DFT results

Task: estimate the r²SCAN+D4 with independent particles and r²SCAN+D4's gap, where absorption reaches 1 per μm result for Ge2Sb2Te5 (space group Cm).
Answer: photon energy at α = 1 × 10⁴ cm⁻¹ 0.75 eV

Q: What does an independent-particle absorption spectrum (r²SCAN, shifted to HSE06's gap) give for cubic caesium potassium antimonide?
A: The photon energy at α = 1 × 10⁴ cm⁻¹ is 1.65 eV, the electronic contribution to the relative permittivity at the independent-particle level is 6.58, the difference in optical absorption threshold between polarizations is 0.00 eV and the calculated absorption onset relative to the band gap is 0.04 eV.

Q: What does r²SCAN with independent particles and HSE06's gap, where absorption reaches 1 per μm give for AlCaLiN2 (space group P3m1, #156) (remark: by direct transitions alone, 0.30 eV above the indirect gap)?
A: The photon energy at α = 1 × 10⁴ cm⁻¹ is 3.49 eV.

Task: estimate the r²SCAN+rVV10 with independent particles and HSE06's gap, where absorption reaches 1 per μm result for ThBr2Cl2 (space group C2/m) (remark: by direct transitions alone, 0.10 eV above the indirect gap).
Answer: photon energy at α = 1 × 10⁴ cm⁻¹ 4.88 eV

Q: What does r²SCAN with independent particles and r²SCAN's gap, where absorption reaches 1 per μm give for KAg2As (space group P4/nmm) (gap: own, wavelength: 589, thickness: 500) (remark: by direct transitions alone, 0.07 eV above the indirect gap)?
A: The photon energy at α = 1 × 10⁴ cm⁻¹ is 1.15 eV.

Q: What does r²SCAN+rVV10 with independent particles and HSE06's gap, where absorption reaches 1 per μm give for Br5CsSn2 (space group I4/mcm, #140) (remark: by direct transitions alone, 0.21 eV above the indirect gap)?
A: The photon energy at α = 1 × 10⁴ cm⁻¹ is 3.30 eV.

Q: What does r²SCAN+rVV10 with independent particles and HSE06's gap, where absorption reaches 1 per μm give for Br4NaSb (space group Pnna, #52)?
A: The photon energy at α = 1 × 10⁴ cm⁻¹ is 3.32 eV.

Q: What does r²SCAN with independent particles and G0W0's gap, where absorption reaches 1 per μm give for rock-salt LiCl (space group Fm-3m) (gap: G0W0, wavelength: 157, thickness: 500)?
A: The photon energy at α = 1 × 10⁴ cm⁻¹ is 9.56 eV.